When Fe2GaSi (space group Pm-3m) is calculated with r²SCAN, the nearest neighbours (Fe–Si) is 2.34 Å and the nearest neighbours (Fe–Ga) is 2.44 Å.

When NbFePd4 (space group Pmmm) is calculated with r²SCAN, the nearest neighbours (Pd–Pd) is 2.68 Å, the nearest neighbours (Fe–Pd) is 2.74 Å and the nearest neighbours (Nb–Pd) is 2.77 Å.